First-principles data

Sr₂ZnAsSb [P2₁/m, No. 11] by hybrid DFT (HSE06) => average distance d_avg from Sr to the 2 nearest atoms 3.050 Å